Compound & Case & Method & Remark & Thermochemical threshold at 0 K [eV] \\
\hline
electron-impact dissociative attachment of LaCl$_{2}$I gas forming LaClI and Cl⁻ & - & B2GP-PLYP-D3(BJ)//ωB97X-D3(BJ) & not checked against measurements & 1.66 \\
electron-impact dissociative attachment of ZrF$_{4}$(AsH$_{3}$) gas forming ZrF$_{3}$(AsH$_{3}$) and F⁻ & - & PBE0-D3(BJ)//ωB97X-D3(BJ) & not checked against measurements & 3.33 \\
dissociative electron attachment to gas-phase ZrBr producing Zr⁻ and Br & - & r2SCAN-D4//ωB97X-D3(BJ) & not checked against measurements; includes a large, rough spin-orbit shift; a ground state's spin is unsure; an atom's spin-orbit lowering may be too small & 3.79 \\
electron-impact dissociative attachment of YOBr gas forming YO and Br⁻ & - & r2SCAN-D4//ωB97X-D3(BJ) & not checked against measurements & 0.85 \\
reaction NO(g) + e⁻ → N⁺(g) + O⁻(g) + e⁻ & - & r2SCAN-D4//ωB97X-D3(BJ) & not checked against measurements & 19.77 \\
dissociative ionization of gas-phase SrF$_{2}$ by electron impact to give SrF⁺ + F + 2e⁻ & - & B2GP-PLYP-D3(BJ)//ωB97X-D3(BJ) & not checked against measurements & 11.25 \\
BiF$_{2}$⁻ + F dissociation channel of electron attachment to an isolated BiF$_{3}$ molecule & - & PBE0-D3(BJ)//ωB97X-D3(BJ) & not checked against measurements; a ground state's spin is unsure & 2.52 \\
the gas-phase dissociative ionization e⁻ + ZnO → Zn + O⁺ + 2 e⁻ & - & r2SCAN-D4//ωB97X-D3(BJ) & not checked against measurements; the neutral has a lower form & 15.15 \\
dissociative ionization of gas-phase AsO$_{2}$H by electron impact to give AsO$_{2}$⁺ + H + 2e⁻ & - & CCSD(T)//ωB97X-D3(BJ) & not checked against measurements & 13.20 \\
gas-phase dissociative ionization e⁻ + ZrCl(NMe2) → ZrCl⁺ + NMe2 + 2 e⁻ & - & CCSD(T)//ωB97X-D3(BJ) & not checked against measurements; a ground state's spin is unsure & 10.70 \\
reaction SiFBr$_{2}$I(g) + e⁻ → SiFBrI⁺(g) + Br⁻(g) + e⁻ & - & r2SCAN-D4//ωB97X-D3(BJ) & not checked against measurements & 8.28 \\
F⁺ fragment ion production via e⁻ + ZrF$_{4}$(NH$_{3}$) → ZrF$_{3}$(NH$_{3}$) + F⁺ + 2e⁻ in the gas phase & - & r2SCAN-D4//ωB97X-D3(BJ) & not checked against measurements & 24.27 \\
the gas-phase dissociative electron attachment e⁻ + TaOCl3 → TaOCl2⁻ + Cl & - & ωB97M-V//ωB97X-D3(BJ) & not checked against measurements & 2.88 \\
the gas-phase dissociative ionization e⁻ + FeBr(CO)2 → FeBr(CO)⁺ + CO + 2 e⁻ & - & ωB97M-V//ωB97X-D3(BJ) & not checked against measurements; a ground state's spin is unsure & 8.77 \\
gas-phase dissociative ionization e⁻ + AlH2(SMe) → AlH(SMe)⁺ + H + 2 e⁻ & - & B2GP-PLYP-D3(BJ)//ωB97X-D3(BJ) & not checked against measurements & 10.34 \\
gas-phase electron-impact dissociative ionization MoBr(CO) + e⁻ → CO⁺ + MoBr + 2e⁻ & - & ωB97M-V//ωB97X-D3(BJ) & not checked against measurements & 15.52 \\
gas-phase ion-pair formation e⁻ + SiMe3(tBu) → SiMe3⁻ + tBu⁺ + e⁻ & - & B2GP-PLYP-D3(BJ)//ωB97X-D3(BJ) & not checked against measurements & 9.41 \\
gas-phase dissociative electron attachment e⁻ + GeHMeCl2 → GeHCl2⁻ + CH3 & - & B2GP-PLYP-D3(BJ)//ωB97X-D3(BJ) & not checked against measurements & 0.38 \\
the gas-phase dissociative ionization e⁻ + RhI(CO)3 → RhI(CO)2 + CO⁺ + 2 e⁻ & - & r2SCAN-D4//ωB97X-D3(BJ) & not checked against measurements & 15.37 \\
gas-phase dissociative ionization e⁻ + TeMe(CF3) → TeMe⁺ + CF3 + 2 e⁻ & - & B2GP-PLYP-D3(BJ)//ωB97X-D3(BJ) & not checked against measurements & 10.46 \\
gas-phase dissociative ionization e⁻ + RhCp(C4H6) → RhCp⁺ + 1,3-C4H6 + 2 e⁻ & ligand: butadiene & B2GP-PLYP-D3(BJ)//ωB97X-D3(BJ) & not checked against measurements & 10.18 \\
gas-phase dissociative electron attachment e⁻ + TaCl4(dmp) → TaCl3(dmp)⁻ + Cl & dmp: 3-dimethylaminopropyl & r2SCAN-D4//ωB97X-D3(BJ) & not checked against measurements & 2.90 \\
the gas-phase dissociative ionization e⁻ + GaMe2(nPr) → GaMe2⁺ + nPr + 2 e⁻ & - & B2GP-PLYP-D3(BJ)//ωB97X-D3(BJ) & not checked against measurements & 8.90 \\
gas-phase dissociative electron attachment e⁻ + InCl2(NEt2) → InCl(NEt2) + Cl⁻ & - & r2SCAN-D4//ωB97X-D3(BJ) & not checked against measurements & -0.01 \\